[HSE06-D3(BJ)//r2SCAN+rVV10] a-SiO2 (4.1 OH/nm²), reaction O-[C3H9Si]* + Ta(NMe2)5 → O-Ta(NMe2)4* + [C3H9Si]NMe2 (Ta(NMe2)5 = pentakis(dimethylamido)tantalum) at a full inhibitor layer of (dimethylamino)trimethylsilane (bound by SiMe3(NMe2) + H* → SiC3H9* + C2H7N; 2.8 per nm²), 1.45 nm² periodic slab model (remark: not checked against measurements; from a constrained structure, not a true saddle; one patch of a glass that a learned potential made; the slab has a lower form): apparent activation energy relative to the separated reactants = 3.01 eV, E_a from the adsorbed state = 3.73 eV